Cs6O(NO3)(N3)3 (No. 167), (01-11) face by r²SCAN+rVV10 (remark: perhaps lowered by a distortion) → E_surf 0.20 J/m2
Mn3TiTc2O9 (No. 9), (201) face by r²SCAN+U (remark: may be polar) → E_surf 1.43 J/m2
Fe6SiB (P21/m), (120) surface by r2SCAN meta-GGA → E_surf 1.99 J/m2
LiCrO3 (No. 161), (21-31) face by r2SCAN meta-GGA → E_surf 0.20 J/m2